Calculated properties

Calculations on the Pr-Cu-Sn compound PrCu2Sn2 [P4/nmm] with r2SCAN, for the best-conducting or the mean polarisation (remark: above a zero of ε1 at 1.56 eV that is too damped to count) yield a lowest plasmon energy for the most conductive or the average polarisation of 13.30 eV.
Calculations on the copper niobium telluride CuNbTe2 [P21/m] with r2SCAN, for the best-conducting or the mean polarisation (remark: above a zero of ε1 at 0.63 eV that is too damped to count) yield a lowest plasmon energy for the most conductive or the average polarisation of 18.36 eV.
Calculations on the Sc-Zn-Ga compound Sc4Zn3Ga [R-3m] with r2SCAN, for the best-conducting or the mean polarisation (remark: above a zero of ε1 at 0.87 eV that is too damped to count) yield a lowest plasmon energy for the most conductive or the average polarisation of 13.61 eV.
With r2SCAN, for the best-conducting or the mean polarisation, we obtain for the scandium titanium nitride ScTiN2 [R-3m] a lowest plasmon energy for the most conductive or the average polarisation of 1.98 eV.
Calculations on the indium zirconium sulfide InZr4S8 [R-3m] with r2SCAN, for the best-conducting or the mean polarisation yield a lowest plasmon energy for the most conductive or the average polarisation of 0.89 eV.
Calculations on NbS (niobium monosulfide) [P-6m2] (wavelength: 633, thickness: 10) with PBEsol, for the best-conducting or the mean polarisation yield a lowest plasmon energy for the most conductive or the average polarisation of 1.81 eV.
With r2SCAN, for the best-conducting or the mean polarisation, we obtain for the Zr-Au-Ga compound ZrAuGa [P-6m2] (remark: above a zero of ε1 at 0.43 eV that is too damped to count) a lowest plasmon energy for the most conductive or the average polarisation of 14.01 eV.
Calculations on the Cs-Rb-Au compound Cs12Rb3Au4 [Im-3m] with r2SCAN, for the best-conducting or the mean polarisation yield a lowest plasmon energy for the most conductive or the average polarisation of 2.16 eV.